First-principles data

We ran r2SCAN+D3(BJ) on BiSnPS6 [R3] (+1.5% biaxial strain in the (0001) plane) and found that its theoretical minimum vertical band gap is 1.053 eV.
We ran r2SCAN meta-GGA on Ge₃Se₄ [#12] (+1.6% (010) biaxial strain) and found that its maximum first-shell bond length around selenium is 2.847 angstrom and its strain perpendicular to the (010) plane is -0.959 %.
When Mg₂STe [#122] is calculated with DFT-LDA, the elastic tensor component C33 is 58.33 GPa, the elastic tensor component C44 is 21.62 GPa, the isotropic Poisson ratio (VRH) is 0.364, the longitudinal sound speed in the polycrystalline material is 4.572 km s⁻¹, the shear sound speed (polycrystalline) is 2.116 km s⁻¹ and the elastic-constant Debye temperature TD is 236.2 K.
When Pt₂PdSe₆ [#162] is calculated with r2SCAN+D3(BJ)-ATM, the mean atomic volume is 20.6 Å^3/atom.
We ran PET-OMAD-S+D3(BJ) (machine-learned potential) on tetragonal CHN (at 0.5 GPa) (remark: without LO-TO splitting) and found that its ω_max(Γ) is 3012 cm^-1.
We ran optB88-vdW on CO2 [P42/mnm] and found that its theoretical minimum vertical band gap is 6.939 eV.
When Zr₂TaTe₆ [#12] is calculated with DFT-LDA, the theoretical Eg is 0.00 eV.
When Y5Pb2O12 [C2/m] is calculated with SevenNet-0 (machine-learned potential) (remark: without LO-TO splitting), the ω_max(Γ) is 594 cm^-1.
When Cd₄Te₃Se [#215] (-1.6% (001) biaxial strain) is calculated with r2SCAN meta-GGA, the hole effective mass (harmonic mean over directions) is 0.207 m_0, the strain energy is 2.473 meV atom⁻¹ and the average in-plane stress (tensile positive) is -0.682 GPa.
When UZnGa [#194] is calculated with SevenNet-0 (machine-learned potential), the B0 is 89 GPa.
When Ti₄PdPtNi₂Si₄ [#6] is calculated with HSE06 hybrid DFT, the D_calc is 6.518 g/cm^3, the avg. NN distance rNN is 2.416 angstrom, the a is 6.961 angstrom, the cell parameter along the b axis is 4.020 angstrom, the c-axis length is 6.976 angstrom and the β angle of the conventional unit cell is 109.4 degrees.
When Ti₂FeIrCo₂Al₂ [#115] is calculated with SevenNet-l3i5 (machine-learned potential), the B0 is 211 GPa.
When In₃P₂As [#139] is calculated with PET-OMat-S (machine-learned potential), the elastic tensor component C44 is 17.22 GPa, the isotropic Poisson ratio (VRH) is 0.301, the longitudinal sound speed in the polycrystalline material is 4.021 km s⁻¹, the shear sound speed (polycrystalline) is 2.144 km s⁻¹ and the elastic-constant Debye temperature TD is 254.4 K.
We ran DSH on Rb₂GeClBr₅ [#107] (+0.8% (001) biaxial strain) and found that its theoretical minimum vertical band gap is 3.628 eV.
We ran r2SCAN meta-GGA on Rh₄P₄Se₃S [#146] (remark: doubtful) and found that its effective mass of electrons is 0.55 m_0.
When Pb4HgSeTe4 [I4/mmm] is calculated with WC, the mean atomic volume is 31.7 Å^3/atom.
We ran HSE06 hybrid DFT on Heusler TiFe2Sn [Fm-3m] and found that its theoretical minimum vertical band gap is 1.637 eV.
We ran HLE17 on HfZr₂Pt₄Sb₄ [#121] and found that its effective mass of electrons is 0.29 m_0.
When FeMoS₄Cl [#129] is calculated with rVV10, the B0 is 25 GPa.
We ran r2SCAN meta-GGA on Mn₅CoSi₆ [#71] (remark: not the ground state) and found that its D(E) averaged from about 0.4 eV below to about 0.4 eV above EF is 0.403 states/eV per atom, its spin polarization ratio near the Fermi energy is -34.66 % and its maximum site-projected spin moment is 2.163 μ_B.
When Au₆InSb [#25] (-3% [100] uniaxial strain) is calculated with r2SCAN meta-GGA, the maximum first-shell bond length around antimony is 3.080 angstrom.
We ran HSE06 hybrid DFT on Na₂MgHgF₆ [#146] (R3 chemical order, 46% hetero-pairs) and found that its mean atomic volume is 13.8 Å^3/atom.
When Sr₂GaP₂O₈F₂ [#14] (+1.5% biaxial (001) strain at constant perpendicular cell length) is calculated with r2SCAN+D3(BJ)-ATM, the strain energy is 3.553 meV atom⁻¹ and the average in-plane stress (tensile positive) is 2.863 GPa.
We ran vdW-DF on rutile VO₂ and found that its D(E) averaged from about 0.2 eV below to about 0.2 eV above EF is 0.503 states/eV per atom, its spin polarization ratio near the Fermi energy is 99.00 % and its maximum site-projected spin moment is 1.022 μ_B.